Computed values

Crystal; Symmetry; Case; Method; Ionisation energy [eV]; experiment
AsGa₃Sb₂; No. 119; (100) surface, 8.4 Å thick layer; HSE06 hybrid DFT; 4.94; -
In₄SSeTe₂; -; nanosheet; DFT (PBE); 5.64; -
In₂STe; -; nanosheet; PBE+D3(BJ); 5.24; -
Ca₂F₆Pb; No. 164; (101̄0) surface, 13.9 Å thick layer; PBE0@PBE; 8.22; -
BiNaS₂; No. 43; (100) surface, 6.1 Å thick layer; DFT (PBE); 4.84; -
SeTeZn₂; No. 156; (112̄0) surface, 4.1 Å thick layer; DFT-LDA; 5.94; -
AlGa₂In₃N₆; No. 157; (101̄0) surface, 5.1 Å thick layer; HSE06@PBE; 6.05; -
wurtzite InSb; -; (112̄0) surface, 7.0 Å thick layer; HSEsol; 5.35; InSb (F-43m): ionisation energy = 4.8 eV (photoemission threshold)
GeP₂Si; No. 8; nanosheet, 2-layer slab; PBE0@PBE; 5.62; -
AsGa₃P₂; No. 119; (100) surface, 5.8 Å thick layer; DFT (PBEsol); 5.19; -
KGaF4; I-4m2; (100) surface, 11.2 Å film; HSE06 hybrid DFT; 10.24; -
ferroelectric orthorhombic HfO₂; -; (100) surface, 10.5 Å thick layer; revPBE; 6.89; -